- gaseous AlH3(thf), name: trihydrido(tetrahydrofuran)aluminium: ωB97M-V//ωB97X-D3(BJ) (remark: the ion is at best metastable) Al 3p character of the excess-electron orbital in the fragmented anion 81 %, Al 3s character of the excess-electron orbital in the fragmented anion 10 %, H 1s character of the excess-electron orbital in the fragmented anion 6 %, rms radius of the added electron's orbital after fragmentation of the anion 2.2 angstrom
- gaseous AlH(OH2), name: aquahydridoaluminium: ωB97M-V//ωB97X-D3(BJ) Al 3p character of the excess-electron orbital in the fragmented anion 97 %, rms radius of the added electron's orbital after fragmentation of the anion 2.8 angstrom